First-principles data

H3O⁺-assisted cleavage of the Si–N bond of Si(NHSiH3)2F-NHSiH3 (a Si3N4 model cluster) by H3PO4 in water, reactants plus 3 explicit H2O, preformed etchant complex conc. 1 M, associative mechanism | LC-ωPBE-D3(BJ)/SMD//B3LYP-D4 (remark: this method missed its lab check; ωB97M-V's Si-N barriers are far below those from measured etch rates) | Gibbs energy barrier at 25 °C (largest rise from the reactants or any minimum reached first) 27.0 kJ/mol | log10 of the Eyring rate per bond in s⁻¹ (25 °C, 1 mol/L of preassociated etchant) 8.1